Computed values

An O atom (bonded to 3 In at 2.04 to 2.16 Å) in underdense amorphous InGaZnO4 of density 5.53 g/cm³ (defect-free, melt-quenched sample 7) was studied in LAK on r2SCAN geometries (remark: such values missed their lab check; a learned potential made the glass), where its quadrupole coupling C_Q of ¹⁷O equals 3.11 MHz.